amorphous multicomponent oxide with In, Ga and Zn cations in a mole ratio of 2:3:1, O atom (bonded to 1 In, 1 Ga and 2 Zn; 3.37 Å from the defect) at an O vacancy holding two H (charge +2; as one H on metal and a hydroxyl; the missing O was bonded to 1 In, 2 Ga and 1 Zn; nearest metals Ga at 1.8 Å, Ga at 2.3 Å, In at 2.4 Å, Zn at 2.8 Å and Ga at 3.4 Å)
functional: r²SCAN
remark: not checked against measurements; a learned potential made the glass; without the cell's charged background, about 0.2 eV higher per unit of positive charge; with the core hole its sign may differ
ΔEB(O 1s, initial state) with respect to the pristine-film O average: 0.22 eV
initial-state ΔBE(O 1s) vs. the same atom without the defect: 0.36 eV

amorphous multicomponent oxide with In, Ga and Zn cations in a mole ratio of 1:1:4, O atom (bonded to 1 In, 1 Ga and 1 Zn; 3.74 Å from the defect) at interstitial H (charge -1; as H on metal; nearest metals Zn at 1.7 Å, In at 2.0 Å, Zn at 2.8 Å, In at 3.3 Å and Zn at 3.4 Å)
functional: r²SCAN
remark: not checked against measurements; a learned potential made the glass; usually not the lowest form at this charge; without the cell's charged background, about 0.2 eV higher per unit of positive charge; with the core hole its sign may differ
ΔEB(O 1s, initial state) with respect to the pristine-film O average: -0.47 eV
initial-state ΔBE(O 1s) vs. the same atom without the defect: -0.01 eV

a-In-Zn-O (cation ratio In:Zn = 2:1), O atom (bonded to 3 In and 1 Zn; 2.85 Å from the defect) at an O vacancy holding two H (charge +2; as one H on metal and a hydroxyl; the missing O was bonded to 2 In and 2 Zn; nearest metals Zn at 2.2 Å, In at 2.2 Å, Zn at 2.3 Å, In at 2.6 Å and In at 2.9 Å)
functional: r²SCAN
remark: not checked against measurements; a learned potential made the glass; includes a lasting rearrangement of the glass; without the cell's charged background, about 0.2 eV higher per unit of positive charge; with the core hole its sign may differ
ΔEB(O 1s, initial state) with respect to the pristine-film O average: 0.20 eV
initial-state ΔBE(O 1s) vs. the same atom without the defect: 0.14 eV

a-In-Zn-O (cation ratio In:Zn = 1:1), O atom (bonded to 2 In and 2 Zn; to 1 In and 2 Zn without the defect; 3.11 Å from the defect) at an O vacancy (charge 0; the missing O was bonded to 2 In and 2 Zn; nearest metals In at 1.4 Å, Zn at 1.7 Å, In at 2.6 Å, Zn at 2.7 Å and Zn at 3.0 Å)
functional: r²SCAN
remark: not checked against measurements; a learned potential made the glass; it may ionize in a larger cell; with the core hole its sign may differ
ΔEB(O 1s, initial state) with respect to the pristine-film O average: 0.02 eV
initial-state ΔBE(O 1s) vs. the same atom without the defect: -0.07 eV

a-In-Ga-O (cation ratio In:Ga = 1:2), O atom (bonded to 1 In and 2 Ga; 3.47 Å from the defect) at an O vacancy (charge +2; the missing O was bonded to 2 In and 1 Ga; nearest metals In at 2.1 Å, Ga at 2.2 Å, In at 2.5 Å, In at 2.9 Å and In at 3.1 Å)
functional: r²SCAN
remark: not checked against measurements; a learned potential made the glass; includes a lasting rearrangement of the glass; without the cell's charged background, about 0.2 eV higher per unit of positive charge; with the core hole its sign may differ
ΔEB(O 1s, initial state) with respect to the pristine-film O average: 0.75 eV
initial-state ΔBE(O 1s) vs. the same atom without the defect: 0.05 eV

a-In-Ga-O (cation ratio In:Ga = 1:5), O atom (bonded to 1 In and 2 Ga; 2.91 Å from the defect) at interstitial H (charge -1; as a hydroxyl; nearest metals In at 2.5 Å, Ga at 2.6 Å, Ga at 2.6 Å, In at 3.0 Å and Ga at 3.2 Å)
functional: r²SCAN
remark: not checked against measurements; a learned potential made the glass; metals trap two of the electrons, and in HSE06 such forms are almost never as stable as charge +1; without the cell's charged background, about 0.2 eV higher per unit of positive charge; with the core hole its sign may differ
ΔEB(O 1s, initial state) with respect to the pristine-film O average: 0.64 eV
initial-state ΔBE(O 1s) vs. the same atom without the defect: -0.18 eV

Ga2O3 (amorphous), O atom (bonded to 3 Ga; 3.68 Å from the defect) (the lower in shift of 2 such) at an O vacancy holding two H (charge 0; as two H on metals; the missing O was bonded to 3 Ga; nearest metals Ga at 1.9 Å, Ga at 2.2 Å, Ga at 2.6 Å, Ga at 2.7 Å and Ga at 2.9 Å)
functional: r²SCAN
remark: not checked against measurements; a learned potential made the glass; with the core hole its sign may differ
ΔEB(O 1s, initial state) with respect to the pristine-film O average: 0.14 eV
initial-state ΔBE(O 1s) vs. the same atom without the defect: 0.22 eV

amorphous multicomponent oxide with In, Ga and Zn cations in a mole ratio of 1:2:1, O atom (bonded to 1 In, 1 Ga and 1 Zn; 2.90 Å from the defect) at an O vacancy with one H 3.9 Å away (charge -1; as H on metal; the missing O was bonded to 2 Ga and 1 Zn; the metals nearest to the vacant site are Ga at 1.3 Å, Ga at 2.1 Å, In at 2.1 Å, Ga at 3.3 Å and Ga at 3.4 Å)
functional: r²SCAN
remark: not checked against measurements; a learned potential made the glass; metals trap two of the electrons, and in HSE06 such forms are almost never as stable as charge +1; without the cell's charged background, about 0.2 eV higher per unit of positive charge; with the core hole its sign may differ
ΔEB(O 1s, initial state) with respect to the pristine-film O average: 0.21 eV
initial-state ΔBE(O 1s) vs. the same atom without the defect: -0.15 eV

amorphous Ga-Zn oxide (Ga:Zn = 1:5), O atom (bonded to 4 Zn; 3.86 Å from the defect) at an O vacancy (charge 0; the missing O was bonded to 1 Ga and 3 Zn; nearest metals Zn at 1.5 Å, Zn at 1.6 Å, Zn at 1.6 Å, Ga at 2.6 Å and Zn at 3.2 Å)
functional: r²SCAN
remark: not checked against measurements; a learned potential made the glass; with the core hole its sign may differ
ΔEB(O 1s, initial state) with respect to the pristine-film O average: -0.04 eV
initial-state ΔBE(O 1s) vs. the same atom without the defect: -0.03 eV

amorphous multicomponent oxide with In, Ga and Zn cations in a mole ratio of 2:1:3, O atom (bonded to 1 In, 2 Ga and 1 Zn; 3.05 Å from the defect) at an O vacancy (charge 0; the missing O was bonded to 3 In; nearest metals In at 1.9 Å, In at 2.0 Å, In at 2.6 Å, Ga at 2.7 Å and Ga at 3.2 Å)
functional: r²SCAN
remark: not checked against measurements; a learned potential made the glass; with the core hole its sign may differ
ΔEB(O 1s, initial state) with respect to the pristine-film O average: 0.42 eV
initial-state ΔBE(O 1s) vs. the same atom without the defect: 0.12 eV

a-Ga-Zn-O (cation ratio Ga:Zn = 5:1), O atom (bonded to 3 Ga; 2.97 Å from the defect) at an O vacancy (charge +2; the missing O was bonded to 3 Ga; nearest metals Ga at 1.9 Å, Ga at 2.6 Å, Ga at 2.8 Å, Ga at 3.0 Å and Ga at 3.0 Å)
functional: r²SCAN
remark: not checked against measurements; a learned potential made the glass; includes a lasting rearrangement of the glass; without the cell's charged background, about 0.2 eV higher per unit of positive charge; with the core hole its sign may differ
ΔEB(O 1s, initial state) with respect to the pristine-film O average: -0.44 eV
initial-state ΔBE(O 1s) vs. the same atom without the defect: -0.02 eV

amorphous multicomponent oxide with In, Ga and Zn cations in a mole ratio of 1:4:1, O atom (bonded to 1 In, 1 Ga and 1 Zn; 2.63 Å from the defect) at interstitial H (charge -1; as H on metal; nearest metals In at 1.9 Å, Ga at 1.9 Å, Zn at 2.6 Å, Ga at 2.8 Å and Zn at 3.1 Å)
functional: r²SCAN
remark: not checked against measurements; a learned potential made the glass; usually not the lowest form at this charge; includes a lasting rearrangement of the glass; without the cell's charged background, about 0.2 eV higher per unit of positive charge; with the core hole its sign may differ
ΔEB(O 1s, initial state) with respect to the pristine-film O average: -0.34 eV
initial-state ΔBE(O 1s) vs. the same atom without the defect: -0.37 eV

a-In-Zn-O (cation ratio In:Zn = 1:5), O atom (bonded to 4 Zn; 2.74 Å from the defect) at interstitial H (charge -1; as H on metal; nearest metals Zn at 1.6 Å, Zn at 1.9 Å, Zn at 2.1 Å, Zn at 3.0 Å and Zn at 3.1 Å)
functional: r²SCAN
remark: not checked against measurements; a learned potential made the glass; usually not the lowest form at this charge; without the cell's charged background, about 0.2 eV higher per unit of positive charge; with the core hole its sign may differ
ΔEB(O 1s, initial state) with respect to the pristine-film O average: -0.28 eV
initial-state ΔBE(O 1s) vs. the same atom without the defect: 0.24 eV

a-Ga-Zn-O (cation ratio Ga:Zn = 2:1), O atom (bonded to 2 Ga and 1 Zn; 3.78 Å from the defect) at an O vacancy with one H 2.6 Å away (charge -1; as H on metal; the missing O was bonded to 3 Ga; the metals nearest to the vacant site are Ga at 1.4 Å, Ga at 1.6 Å, Ga at 2.2 Å, Ga at 3.4 Å and Zn at 3.4 Å)
functional: r²SCAN
remark: not checked against measurements; a learned potential made the glass; metals trap two of the electrons; without the cell's charged background, about 0.2 eV higher per unit of positive charge; with the core hole its sign may differ
ΔEB(O 1s, initial state) with respect to the pristine-film O average: -0.37 eV
initial-state ΔBE(O 1s) vs. the same atom without the defect: -0.04 eV

amorphous multicomponent oxide with In, Ga and Zn cations in a mole ratio of 4:1:1, O atom (bonded to 3 In and 1 Ga; 3.84 Å from the defect) at interstitial H (charge -1; as a hydroxyl; nearest metals In at 2.6 Å, In at 2.7 Å, In at 2.7 Å, In at 2.7 Å and In at 2.7 Å)
functional: r²SCAN
remark: not checked against measurements; a learned potential made the glass; the structure isn't a minimum in HSE06; it may ionize in a larger cell; metals trap two of the electrons, and in HSE06 such forms are almost never as stable as charge +1; without the cell's charged background, about 0.2 eV higher per unit of positive charge; with the core hole its sign may differ
ΔEB(O 1s, initial state) with respect to the pristine-film O average: 0.34 eV
initial-state ΔBE(O 1s) vs. the same atom without the defect: 0.10 eV

amorphous multicomponent oxide with In, Ga and Zn cations in a mole ratio of 2:1:2, O atom (neighbours Ga at 1.84 Å (which has 4 O), Zn at 1.92 Å (4 O), Zn at 2.04 Å (4 O), Zn at 2.39 Å (4 O); 2.91 Å from the defect) at an O vacancy holding one H (charge -1; as H on metal; the missing O was bonded to 1 In, 1 Ga and 1 Zn; nearest metals Ga at 1.5 Å, Zn at 1.9 Å, In at 2.0 Å, Zn at 3.4 Å and Zn at 3.7 Å)
functional: r²SCAN
remark: not checked against measurements; a learned potential made the glass; it may ionize in a larger cell; metals trap two of the electrons, and in HSE06 such forms are almost never as stable as charge +1; without the cell's charged background, about 0.2 eV higher per unit of positive charge; with the core hole its sign may differ
ΔEB(O 1s, initial state) with respect to the pristine-film O average: 0.37 eV
initial-state ΔBE(O 1s) vs. the same atom without the defect: 0.52 eV

a-Ga-Zn-O (cation ratio Ga:Zn = 1:1), O atom (bonded to 1 Ga and 3 Zn; 2.81 Å from the defect) at an O vacancy with one H 4.0 Å away (charge -1; as H on metal; the missing O was bonded to 2 Ga and 2 Zn; the metals nearest to the vacant site are Ga at 1.3 Å, Zn at 1.8 Å, Zn at 2.1 Å, Zn at 3.2 Å and Zn at 3.4 Å)
functional: r²SCAN
remark: not checked against measurements; a learned potential made the glass; metals trap two of the electrons; without the cell's charged background, about 0.2 eV higher per unit of positive charge; with the core hole its sign may differ
ΔEB(O 1s, initial state) with respect to the pristine-film O average: 0.34 eV
initial-state ΔBE(O 1s) vs. the same atom without the defect: 0.06 eV

amorphous In-Ga oxide (In:Ga = 1:1), O atom (bonded to 1 In and 2 Ga; 2.24 Å from the defect) at an O vacancy (charge +2; the missing O was bonded to 3 In and 1 Ga; nearest metals In at 2.4 Å, In at 2.5 Å, Ga at 2.7 Å, In at 2.7 Å and Ga at 3.2 Å)
functional: r²SCAN
remark: not checked against measurements; a learned potential made the glass; the structure isn't a minimum in HSE06; without the cell's charged background, about 0.2 eV higher per unit of positive charge; with the core hole its sign may differ
ΔEB(O 1s, initial state) with respect to the pristine-film O average: 0.59 eV
initial-state ΔBE(O 1s) vs. the same atom without the defect: 0.15 eV

amorphous InGaZnO4 of low density (4.75 g/cm³), O atom (bonded to 2 In, 1 Ga and 1 Zn; 3.37 Å from the defect) at an O vacancy with one H 4.3 Å away (charge +1; as H on metal; the missing O was bonded to 2 In and 1 Ga; the metals nearest to the vacant site are Ga at 1.9 Å, In at 2.4 Å, In at 2.9 Å, Zn at 3.3 Å and Zn at 4.0 Å)
functional: r²SCAN
remark: not checked against measurements; a learned potential made the glass; without the cell's charged background, about 0.2 eV higher per unit of positive charge; with the core hole its sign may differ
ΔEB(O 1s, initial state) with respect to the pristine-film O average: 0.00 eV
initial-state ΔBE(O 1s) vs. the same atom without the defect: -0.28 eV

a-In-Ga-O (cation ratio In:Ga = 2:1), O atom (bonded to 3 In; 2.75 Å from the defect) at an O vacancy (charge +2; the missing O was bonded to 2 In and 2 Ga; nearest metals In at 2.1 Å, Ga at 2.2 Å, In at 2.2 Å, Ga at 2.5 Å and Ga at 3.7 Å)
functional: r²SCAN
remark: not checked against measurements; a learned potential made the glass; without the cell's charged background, about 0.2 eV higher per unit of positive charge; with the core hole its sign may differ
ΔEB(O 1s, initial state) with respect to the pristine-film O average: -0.15 eV
initial-state ΔBE(O 1s) vs. the same atom without the defect: 0.52 eV

a-In-Zn-O (cation ratio In:Zn = 5:1), O atom (bonded to 3 In; 2.72 Å from the defect) at interstitial H (charge +1; as a hydroxyl; nearest metals In at 2.6 Å, In at 2.6 Å, In at 2.6 Å, In at 2.8 Å and In at 3.4 Å)
functional: r²SCAN
remark: not checked against measurements; a learned potential made the glass; without the cell's charged background, about 0.2 eV higher per unit of positive charge; with the core hole its sign may differ
ΔEB(O 1s, initial state) with respect to the pristine-film O average: 0.19 eV
initial-state ΔBE(O 1s) vs. the same atom without the defect: 0.14 eV

a-In-Zn-O (cation ratio In:Zn = 1:2), O atom (bonded to 4 Zn; 3.92 Å from the defect) at interstitial H (charge +1; as a hydroxyl; nearest metals Zn at 2.3 Å, Zn at 2.5 Å, Zn at 2.5 Å, In at 2.6 Å and Zn at 2.7 Å)
functional: r²SCAN
remark: not checked against measurements; a learned potential made the glass; without the cell's charged background, about 0.2 eV higher per unit of positive charge; with the core hole its sign may differ
ΔEB(O 1s, initial state) with respect to the pristine-film O average: 0.02 eV
initial-state ΔBE(O 1s) vs. the same atom without the defect: 0.40 eV

amorphous multicomponent oxide with In, Ga and Zn cations in a mole ratio of 1:3:6, O atom (bonded to 1 In, 1 Ga and 1 Zn; 2.90 Å from the defect) at an O vacancy (charge 0; the missing O was bonded to 1 In, 1 Ga and 2 Zn; nearest metals Zn at 1.6 Å, Zn at 1.7 Å, In at 2.2 Å, Ga at 2.4 Å and Zn at 2.8 Å)
functional: r²SCAN
remark: not checked against measurements; a learned potential made the glass; with the core hole its sign may differ
ΔEB(O 1s, initial state) with respect to the pristine-film O average: -0.19 eV
initial-state ΔBE(O 1s) vs. the same atom without the defect: 0.14 eV

amorphous multicomponent oxide with In, Ga and Zn cations in a mole ratio of 5:1:3, O atom (bonded to 2 In and 1 Zn; 3.90 Å from the defect) at an O vacancy (charge 0; the missing O was bonded to 4 In; nearest metals In at 1.8 Å, In at 1.9 Å, In at 1.9 Å, In at 3.6 Å and In at 3.7 Å)
functional: r²SCAN
remark: not checked against measurements; a learned potential made the glass; with the core hole its sign may differ
ΔEB(O 1s, initial state) with respect to the pristine-film O average: -0.64 eV
initial-state ΔBE(O 1s) vs. the same atom without the defect: 0.04 eV

amorphous Ga-Zn oxide (Ga:Zn = 1:2), O atom (bonded to 4 Zn; 2.93 Å from the defect) at interstitial H (charge -1; as H on metal; nearest metals Zn at 1.7 Å, Zn at 1.8 Å, Zn at 2.7 Å, Zn at 3.0 Å and Zn at 3.3 Å)
functional: r²SCAN
remark: not checked against measurements; a learned potential made the glass; usually not the lowest form at this charge; includes a lasting rearrangement of the glass; without the cell's charged background, about 0.2 eV higher per unit of positive charge; with the core hole its sign may differ
ΔEB(O 1s, initial state) with respect to the pristine-film O average: -0.46 eV
initial-state ΔBE(O 1s) vs. the same atom without the defect: 0.14 eV

amorphous In-Ga-Zn oxide (In:Ga:Zn = 5:1:6), O atom (bonded to 4 In; 3.36 Å from the defect) at an O vacancy (charge +2; the missing O was bonded to 1 In and 3 Zn; nearest metals Zn at 2.2 Å, In at 2.3 Å, Zn at 2.3 Å, Zn at 2.9 Å and Zn at 3.7 Å)
functional: r²SCAN
remark: not checked against measurements; a learned potential made the glass; includes a lasting rearrangement of the glass; without the cell's charged background, about 0.2 eV higher per unit of positive charge; with the core hole its sign may differ
ΔEB(O 1s, initial state) with respect to the pristine-film O average: 0.66 eV
initial-state ΔBE(O 1s) vs. the same atom without the defect: 0.24 eV

amorphous In2O3, O atom (bonded to 4 In; to 3 In without the defect; 3.42 Å from the defect) at an O vacancy (charge +2; the missing O was bonded to 3 In; nearest metals In at 2.1 Å, In at 2.2 Å, In at 2.4 Å, In at 2.8 Å and In at 3.3 Å)
functional: r²SCAN
remark: not checked against measurements; a learned potential made the glass; without the cell's charged background, about 0.2 eV higher per unit of positive charge; with the core hole its sign may differ
ΔEB(O 1s, initial state) with respect to the pristine-film O average: -0.09 eV
initial-state ΔBE(O 1s) vs. the same atom without the defect: 0.03 eV